{"formula": "ZrRh2SnSb2", "sg": "P-4m2", "case": "(001) facet", "xc": "RPBE", "RPBE adsorption energy of CO [eV]": -1.18, "RPBE adsorption energy of CH3 [eV]": 0.87, "E_ads(CO) − E_ads(CH3) (RPBE) [eV]": -2.05}
{"formula": "Co2SbTe", "sg": "P-6m2", "xc": "r2SCAN+rVV10", "highest magnetic moment on any atom [μB]": 1.49, "volume magnetization μ_0M [T]": 0.43, "magnitude of the spin polarization at the Fermi level [%]": 46, "E(lowest non-FM order) − E(FM) [meV per magnetic atom]": 32}